Sr2N2Cl (No. 15) was studied in hybrid DFT (HSE06), where its theoretical min. direct gap equals 1.20 eV. Within DFT (r2SCAN), the 119Sn Mössbauer spectrum of Sn3Ru2La3 (No. 12) is found to have an average isomer shift relative to CaSnO3 or SnO2 of 1.95 mm/s. Within r2SCAN+rVV10, HgGa4Sb4Te (R3m) is found to have a K/G of 1.82, a longitudinal speed of sound of 3.86 km/s, a S-wave velocity V_S of 2.17 km/s, an average speed of sound of 2.42 km/s, a Debye temperature (Θ_D) of 233 K and a lower limit of lattice thermal conductivity of 0.48 W/(m·K). Within DFT (r2SCAN), SrPtCuIn5 (Imm2) is found to have a Bader partial charge averaged over Sr sites of 1.42 e, a Bader partial charge averaged over Pt sites of -1.42 e, a Bader partial charge averaged over Cu sites of -0.55 e and a Bader partial charge averaged over In sites of 0.11 e. Within DFT (r2SCAN), Co2MnHf (No. 225) is found to have an ε_2 at 3 eV excluding the intraband (Drude) term of 21 and an ε_2 at 5 eV excluding the intraband (Drude) term of 18. InRu3V2 (No. 123) was studied in DFT (r2SCAN) (remark: metallic, and in good metals electrons carry most of the heat), where its carrier thermal conductivity at 300 K according to the Wiedemann–Franz law equals 6.6 W/(m·K), its K/G equals 2.30, its longitudinal speed of sound equals 5.77 km/s, its S-wave velocity V_S equals 3.03 km/s, its average speed of sound equals 3.39 km/s, its Debye temperature (Θ_D) equals 414 K and its lower limit of lattice thermal conductivity equals 1.1 W/(m·K). Within DFT (r2SCAN), PbIrGd2 (No. 123) is found to have a Bader partial charge averaged over Gd sites of 1.41 e, a Bader partial charge averaged over Ir sites of -1.80 e and a Bader partial charge averaged over Pb sites of -1.01 e. Within DFT (r2SCAN), Ni9TaGe2 (No. 123) is found to have an ε_2 at 0.5 eV excluding the intraband (Drude) term of 23, an ε_2 at 0.75 eV excluding the intraband (Drude) term of 47, an ε_2 at 1 eV excluding the intraband (Drude) term of 54, an ε_2 at 1.25 eV excluding the intraband (Drude) term of 59, an ε_2 at 1.5 eV excluding the intraband (Drude) term of 55 and an ε_2 at 2 eV excluding the intraband (Drude) term of 25. Within r2SCAN+rVV10, C2H4N2O4 (No. 2) is found to have an energy separation ΔE to the next valence band of 0.00 eV. SnCs2SbH (No. 11) was studied in r2SCAN+rVV10 shifted to the HSE06 gap, where its refractive index at 589 nm at 50° to the c axis equals 2.60, its 589 nm refractive index along an indicatrix axis inclined at 40° to a equals 2.82 and its index of refraction for b-polarized light (589 nm) equals 3.98. Within r2SCAN + SOC, Ba2CaS2I2 (I4/mmm) is found to have a VB spin splitting of 0.00 meV, a valence-band spin-splitting coefficient α of 0.00 eV Å, a SOC-induced conduction-band spin splitting of 0.00 meV and a conduction-band spin-splitting coefficient α of 0.00 eV Å. Within DFT (r2SCAN), Fe2CeP2 (No. 139) is found to have a Ce 5d PDOS per atom integrated over occupied states of 2.5, a Ce 4f PDOS per atom integrated over occupied states of 1.1, a normalized first moment of the occupied Ce 4f projected density of states about E_F of -0.52 eV, a Fe 3d PDOS per atom integrated over occupied states of 7.0, a normalized first moment of the occupied Fe 3d projected density of states about E_F of -2.25 eV and a P 3p PDOS per atom integrated over occupied states of 3.6. Within r2SCAN+rVV10 shifted to the HSE06 gap, C13H12AgN3S2 (No. 2) is found to have a zero-frequency electronic refractive index of 1.86, an optical dielectric constant of 3.47, a n(589 nm) of 1.92, a static electronic birefringence of 0.138, a refractive-index anisotropy at 589 nm of 0.152 and a V_d of 22. Within DFT (r2SCAN), ZnPd6Zr (No. 123) is found to have an ε′(633 nm) of 8.8 and an ε_2 at 633 nm of 34. Within DFT (r2SCAN), Ni7Sn (P-6m2) is found to have a NN Ni–Ni separation of 2.41 angstrom and a Ni–Sn nearest-neighbor distance of 2.55 angstrom. Within r2SCAN+U, UCs2Br6 (No. 225) is found to have a formation energy relative to the convex hull of 0.0 meV atom⁻¹ and a mass density of 4.62 g cm⁻³. Sn2NiCo (No. 10) was studied in DFT (r2SCAN), where its 46 component of the elastic stiffness tensor in Voigt notation equals -1.5 GPa. AuRb3Te2 (No. 167) was studied in r2SCAN+rVV10, where its electron effective mass m* equals 0.36 mₑ. AlCrSe3 (P21/m) was studied in r2SCAN+rVV10, where its electron effective mass m* equals 3.50 mₑ. Pt14RhFe (No. 38) was studied in DFT (r2SCAN), where its D(E_F) equals 1.22 per eV per atom. Within DFT (r2SCAN), ScPdLaS3 (No. 11) is found to have an abs(C_Q) for Sc of 11.6 MHz and a frequency of the uppermost Sc NQR line of 2.39 MHz. Cs5I3Br2 (No. 12) was studied in r2SCAN+rVV10, where its electron DOS mass m_de equals 0.37 mₑ, its effective conduction band density of states (300 K) equals 5.6e+18 per cm³, its energy of the next conduction band above the lowest one equals 0.76 eV, its hole effective mass m_h* equals 4.2 mₑ, its valence band DOS mass equals 5.7 mₑ and its effective density of states for holes at T = 300 K equals 3.4e+20 per cm³. Y4SiPTe2 (P2/m) was studied in r2SCAN+rVV10, where its ε_2 at 0.5 eV excluding the intraband (Drude) term equals 1.1, its ε_2 at 0.75 eV excluding the intraband (Drude) term equals 0.41, its ε_2 at 1 eV excluding the intraband (Drude) term equals 0.89, its ε_2 at 1.25 eV excluding the intraband (Drude) term equals 2.8, its ε_2 at 1.5 eV excluding the intraband (Drude) term equals 7.0 and its ε_2 at 2 eV excluding the intraband (Drude) term equals 9.0. MnPdAuAl (F-43m) was studied in DFT (r2SCAN), where its reflectivity (450 nm) equals 32 %, its reflectivity (550 nm) equals 50 %, its reflectivity (633 nm) equals 78 % and its reflectivity (650 nm) equals 80 %.